DFT results

formula	space group	system	method	remark	result
InGaZnO4	P2/m	Li on Zn's site next to a vacancy of In, with its cations ordered, on the In site with 6 O neighbours at a mean 2.19 Å, net spin 2 μB at charge 0 and 1 μB at charge -1	r²SCAN	the same atoms are lower as another defect; such energies were too low in their lab check	vertical emission energy if radiative (electron capture at charge 0) 0.95 eV; vertical photoionization energy (hole release from charge 0) 0.84 eV
monoclinic HfO2	-	Ir in an interstitial position (Ir_i), N↑ − N↓ equivalent to 1 μB at q = +4 and 0 μB at q = +3	r²SCAN	an unsure charge correction; such energies were too low in their lab check	vertical emission energy if radiative (electron capture at charge +4) 3.55 eV
hexagonal La2O3	P-3m1	Zr on La's site, net spin 0 μB at charge +1 and 1 μB at charge 0, in a metastable form at charge +1	HISS	the host also self-traps holes; such values missed their lab check	vertical emission energy if radiative (hole capture at charge 0) 4.18 eV
wurtzite GaN	P63mc	As on N's site next to a vacancy of Ga, net spin 0 μB at charge -1 and 1 μB at charge -2	HSE	the same atoms are lower as another defect; one charge is never the lowest (negative U); such energies were too low in their lab check	vertical emission energy if radiative (electron capture at charge -1) 0.06 eV; vertical photoionization energy (electron release from charge -2) 1.29 eV; vertical emission energy if radiative (hole capture at charge -2) 1.93 eV; vertical photoionization energy (hole release from charge -1) 3.15 eV
Ge-I	-	Sn–H complex (Sn_Ge–H_i), overall spin moment 0 μB when the defect charge is +1, 1 μB when it is 0, metastable arrangement when it is +1	HISS	one charge is never the lowest (negative U); the pair isn't bound at some charges; one charge would lose its carrier to a band; such values missed their lab check	vertical emission energy if radiative (electron capture at charge +1) 0.95 eV; vertical photoionization energy (hole release from charge +1) 0.11 eV
cubic MgO	Fm-3m	S dopant on an O site (S_O), N↑ − N↓ equivalent to 0 μB at q = +4 and 1 μB at q = +3	DD-r²SCAN	a lower electronic state was found; one charge is never the lowest (negative U); an unsure charge correction; such values missed their lab check	vertical emission energy if radiative (electron capture at charge +4) 3.05 eV; vertical photoionization energy (hole release from charge +4) 5.57 eV
alpha-Al2O3	R-3c	Rh on Al's site, net spin 2 μB at charge +2 and 1 μB at charge +1	DD-r²SCAN	such values missed their lab check	vertical emission energy if radiative (electron capture at charge +2) 8.00 eV; vertical photoionization energy (electron release from charge +1) 10.06 eV; vertical emission energy if radiative (hole capture at charge +1) 0.09 eV; vertical photoionization energy (hole release from charge +2) 2.15 eV
wurtzite AlN	P63mc	Ni on Al's site, net spin 2 μB at charge +1 and 3 μB at charge 0	DD-r²SCAN	such values missed their lab check	vertical emission energy if radiative (electron capture at charge +1) 5.52 eV; vertical photoionization energy (hole release from charge +1) 1.12 eV
4H-SiC	-	Mg dopant on a Si site (Mg_Si), k configuration on the Si sublattice, M(q = 0) = 2 μ_B, M(q = -1) = 1 μ_B	DD-r²SCAN	such values missed their lab check	vertical emission energy if radiative (electron capture at charge 0) 2.33 eV; vertical photoionization energy (electron release from charge -1) 2.99 eV; vertical emission energy if radiative (hole capture at charge -1) 0.51 eV; vertical photoionization energy (hole release from charge 0) 1.18 eV
beta-Ga2O3	C2/m	C dopant on an O site (C_O), O site in a shell of 3 Ga, mean radius 1.87 Å, charge states +5 and +4 with net moments of 1 μB and 0 μB respectively	HSE	it has rearranged away from the named sites; the same atoms are lower as another defect; an unsure charge correction; such energies were too low in their lab check	vertical emission energy if radiative (electron capture at charge +5) 1.40 eV
beta-Si3N4	P63/m	Si–vacancy complex (Si_N–V_N), on N bonded to 3 Si at 1.73 Å on average and N bonded to 3 Si at 1.74 Å on average, magnetization 0 μB per cell at charge +2 and 1 μB per cell at charge +1, not the lowest-energy form at charge +2	DD-r²SCAN	such values missed their lab check	vertical emission energy if radiative (electron capture at charge +2) 3.83 eV; vertical photoionization energy (electron release from charge +1) 6.05 eV; vertical emission energy if radiative (hole capture at charge +1) 0.90 eV; vertical photoionization energy (hole release from charge +2) 3.12 eV
c-Si	-	Zn in an interstitial position (Zn_i), N↑ − N↓ equivalent to 1 μB at q = +1 and 0 μB at q = 0	DD-r²SCAN	such values missed their lab check	vertical emission energy if radiative (electron capture at charge +1) 0.47 eV; vertical photoionization energy (electron release from charge 0) 0.49 eV; vertical emission energy if radiative (hole capture at charge 0) 0.65 eV; vertical photoionization energy (hole release from charge +1) 0.67 eV
monoclinic ZrO2	P21/c	S dopant on an O site (S_O), O site in a shell of 3 Zr, mean radius 2.09 Å, charge states 0 and -1 with net moments of 0 μB and 1 μB respectively	HSE	the host also self-traps holes; such energies were too low in their lab check	vertical emission energy if radiative (hole capture at charge -1) 4.30 eV
α-quartz SiO2	P3221	Hg dopant on a Si site (Hg_Si), overall spin moment 1 μB when the defect charge is -1, 0 μB when it is -2, metastable arrangement when it is -1	DD-r²SCAN	such values missed their lab check	vertical emission energy if radiative (electron capture at charge -1) 3.45 eV; vertical photoionization energy (electron release from charge -2) 6.52 eV; vertical emission energy if radiative (hole capture at charge -2) 4.06 eV; vertical photoionization energy (hole release from charge -1) 7.13 eV